First-principles data

formula & case & theory & remark & result \\
\hline
amorphous In-Ga-Zn oxide (In:Ga:Zn = 1:2:1) & In atom (with a share of the trapped electrons; neighbours O at 2.14, 2.25, 2.35, 2.54 and 2.54 Å; nearest metal Ga at 2.70 Å; 3.58 Å from the defect) at interstitial H (charge -1; as a hydroxyl; nearest metals Zn at 2.5 Å, Zn at 2.5 Å, Ga at 2.6 Å, Ga at 2.6 Å and Ga at 2.9 Å) & r²SCAN ΔSCF & not checked against measurements; a learned potential made the glass; metals trap two of the electrons, and in HSE06 such forms are almost never as stable as charge +1; includes a lasting rearrangement of the glass; without the cell's charged background, about 0.2 eV higher per unit of positive charge & core-level In 3d binding-energy shift (relative to its element's mean in the defect-free film) -0.13 eV \\
pristine TiN(100) & C atom (in C5H5; bonded to H and 2 C; C-C 1.41 Å) of reacted NiCp2 (split into C5H5Ni (on N) and C5H5 (on Ti)), adsorbate coverage of 0.86 per nm² & RPBE ΔSCF on r²SCAN+rVV10 geometries & not checked against measurements; other products may be lower & core-level C 1s binding-energy shift (relative to C bonded to 4 H in gaseous CH4, after adding the adsorbate-free surface's work function) -4.04 eV \\